Computed values

compound  symmetry  method  result
NaInI$_2$  #166  r²SCAN+rVV10  dn_avg/dP 50.29 10⁻³ per GPa; maximum stress-optic coefficient 84.01 per TPa; maximum acousto-optic figure of merit M$_2$ for longitudinal waves 105.8 10⁻¹⁵ s³/kg; largest Brillouin scattering figure of merit n⁷p²/ρv 1327 10⁻⁹ m² s/kg
calcium hexafluorotitanate (CaTiF$_6$)  #148  r²SCAN+rVV10  dn_avg/dP 29.91 10⁻³ per GPa; maximum stress-optic coefficient 13.9 per TPa; maximum acousto-optic figure of merit M$_2$ for longitudinal waves 15.92 10⁻¹⁵ s³/kg; largest Brillouin scattering figure of merit n⁷p²/ρv 175.1 10⁻⁹ m² s/kg
CsGeH$_3$  #160  r²SCAN  dn_avg/dP 101.52 10⁻³ per GPa; maximum stress-optic coefficient 26.59 per TPa; maximum acousto-optic figure of merit M$_2$ for longitudinal waves 219.77 10⁻¹⁵ s³/kg; largest Brillouin scattering figure of merit n⁷p²/ρv 1557.1 10⁻⁹ m² s/kg
lanthanum oxytelluride (La$_2$O$_2$Te)  #139  r²SCAN+rVV10  dn_avg/dP 5.58 10⁻³ per GPa; maximum stress-optic coefficient 7.3 per TPa; maximum acousto-optic figure of merit M$_2$ for longitudinal waves 3.87 10⁻¹⁵ s³/kg; largest Brillouin scattering figure of merit n⁷p²/ρv 159 10⁻⁹ m² s/kg
ordered Cs$_2$Te$_{0.5}$S$_{2.5}$  #1  r²SCAN  dn_avg/dP 86.57 10⁻³ per GPa; maximum stress-optic coefficient 73.96 per TPa; maximum acousto-optic figure of merit M$_2$ for longitudinal waves 222.92 10⁻¹⁵ s³/kg; largest Brillouin scattering figure of merit n⁷p²/ρv 2150.4 10⁻⁹ m² s/kg
cadmium thiogallate (CdGa$_2$S$_4$)  -  r²SCAN+rVV10  dn_avg/dP 12.69 10⁻³ per GPa; maximum stress-optic coefficient 31.43 per TPa; maximum acousto-optic figure of merit M$_2$ for longitudinal waves 11.3 10⁻¹⁵ s³/kg
cubic barium fluoride  -  r²SCAN+rVV10  dn_avg/dP 4.89 10⁻³ per GPa; maximum stress-optic coefficient 6.2 per TPa; maximum acousto-optic figure of merit M$_2$ for longitudinal waves 1.61 10⁻¹⁵ s³/kg; largest Brillouin scattering figure of merit n⁷p²/ρv 47.3 10⁻⁹ m² s/kg
LaSF  P4/nmm  r²SCAN  dn_avg/dP 3.73 10⁻³ per GPa; maximum stress-optic coefficient 12.91 per TPa; maximum acousto-optic figure of merit M$_2$ for longitudinal waves 6.66 10⁻¹⁵ s³/kg; largest Brillouin scattering figure of merit n⁷p²/ρv 190.3 10⁻⁹ m² s/kg
KTaWO6  Ima2  r²SCAN+rVV10  dn_avg/dP 7.67 10⁻³ per GPa; maximum stress-optic coefficient 10.48 per TPa; maximum acousto-optic figure of merit M$_2$ for longitudinal waves 18.6 10⁻¹⁵ s³/kg; largest Brillouin scattering figure of merit n⁷p²/ρv 360.9 10⁻⁹ m² s/kg
K$_2$MgH$_4$  #139  r²SCAN+rVV10  dn_avg/dP 6.48 10⁻³ per GPa; maximum stress-optic coefficient 8.63 per TPa; maximum acousto-optic figure of merit M$_2$ for longitudinal waves 1.33 10⁻¹⁵ s³/kg; largest Brillouin scattering figure of merit n⁷p²/ρv 74.0 10⁻⁹ m² s/kg
potassium tribromide (KBr$_3$)  #61  r²SCAN+rVV10  dn_avg/dP 83.30 10⁻³ per GPa; maximum acousto-optic figure of merit M$_2$ for longitudinal waves 269.9 10⁻¹⁵ s³/kg; largest Brillouin scattering figure of merit n⁷p²/ρv 2339.5 10⁻⁹ m² s/kg
CaHgCl4  P21/c  r²SCAN+rVV10  dn_avg/dP 48.78 10⁻³ per GPa; maximum stress-optic coefficient 74.52 per TPa; maximum acousto-optic figure of merit M$_2$ for longitudinal waves 121.61 10⁻¹⁵ s³/kg; largest Brillouin scattering figure of merit n⁷p²/ρv 1139 10⁻⁹ m² s/kg
LuZn$_2$SbO$_6$  #146  r²SCAN  dn_avg/dP -1.66 10⁻³ per GPa; maximum stress-optic coefficient 5.22 per TPa; maximum acousto-optic figure of merit M$_2$ for longitudinal waves 1.50 10⁻¹⁵ s³/kg; largest Brillouin scattering figure of merit n⁷p²/ρv 20.6 10⁻⁹ m² s/kg
RbSi$_4$(SeH)$_3$Se$_7$  #1  r²SCAN+rVV10  dn_avg/dP 109.27 10⁻³ per GPa; maximum stress-optic coefficient 50.07 per TPa; maximum acousto-optic figure of merit M$_2$ for longitudinal waves 195.4 10⁻¹⁵ s³/kg; largest Brillouin scattering figure of merit n⁷p²/ρv 1919.6 10⁻⁹ m² s/kg
half-Heusler LiMgP  -  r²SCAN+rVV10  dn_avg/dP -3.52 10⁻³ per GPa; maximum stress-optic coefficient 12.6 per TPa; maximum acousto-optic figure of merit M$_2$ for longitudinal waves 4.05 10⁻¹⁵ s³/kg; largest Brillouin scattering figure of merit n⁷p²/ρv 44.0 10⁻⁹ m² s/kg
TlAsS$_2$  #148  r²SCAN+rVV10  dn_avg/dP 171.81 10⁻³ per GPa; maximum stress-optic coefficient 90.23 per TPa; maximum acousto-optic figure of merit M$_2$ for longitudinal waves 974.7 10⁻¹⁵ s³/kg; largest Brillouin scattering figure of merit n⁷p²/ρv 9987.7 10⁻⁹ m² s/kg
Fr2NaAsI6  Fm-3m  r²SCAN  dn_avg/dP 61.20 10⁻³ per GPa; maximum stress-optic coefficient 78.35 per TPa; maximum acousto-optic figure of merit M$_2$ for longitudinal waves 189.99 10⁻¹⁵ s³/kg; largest Brillouin scattering figure of merit n⁷p²/ρv 661.6 10⁻⁹ m² s/kg
BaHI  P4/nmm  r²SCAN+rVV10  dn_avg/dP 25.43 10⁻³ per GPa; maximum stress-optic coefficient 9.66 per TPa; maximum acousto-optic figure of merit M$_2$ for longitudinal waves 34.14 10⁻¹⁵ s³/kg; largest Brillouin scattering figure of merit n⁷p²/ρv 340 10⁻⁹ m² s/kg
Mg$_2$SiTe$_4$  #82  r²SCAN+rVV10  dn_avg/dP 41.59 10⁻³ per GPa; maximum stress-optic coefficient 21.9 per TPa; maximum acousto-optic figure of merit M$_2$ for longitudinal waves 93.09 10⁻¹⁵ s³/kg; largest Brillouin scattering figure of merit n⁷p²/ρv 1834.2 10⁻⁹ m² s/kg
Hg$_3$O$_2$(NO$_3$)$_2$  #166  r²SCAN+rVV10  dn_avg/dP 14.96 10⁻³ per GPa; maximum stress-optic coefficient 23.3 per TPa; maximum acousto-optic figure of merit M$_2$ for longitudinal waves 21.62 10⁻¹⁵ s³/kg; largest Brillouin scattering figure of merit n⁷p²/ρv 433.4 10⁻⁹ m² s/kg
TlZnMoO$_4$(OH)  #4  r²SCAN+rVV10  dn_avg/dP 29.16 10⁻³ per GPa; maximum stress-optic coefficient 30.1 per TPa; maximum acousto-optic figure of merit M$_2$ for longitudinal waves 60.1 10⁻¹⁵ s³/kg; largest Brillouin scattering figure of merit n⁷p²/ρv 786.6 10⁻⁹ m² s/kg
AuInS$_2$  #166  r²SCAN+rVV10  dn_avg/dP 6.84 10⁻³ per GPa; maximum acousto-optic figure of merit M$_2$ for longitudinal waves 4.79 10⁻¹⁵ s³/kg; largest Brillouin scattering figure of merit n⁷p²/ρv 169.8 10⁻⁹ m² s/kg
orthorhombic perovskite potassium calcium fluoride  -  r²SCAN  dn_avg/dP 4.49 10⁻³ per GPa; maximum stress-optic coefficient 4.2 per TPa; maximum acousto-optic figure of merit M$_2$ for longitudinal waves 0.85 10⁻¹⁵ s³/kg; largest Brillouin scattering figure of merit n⁷p²/ρv 34.4 10⁻⁹ m² s/kg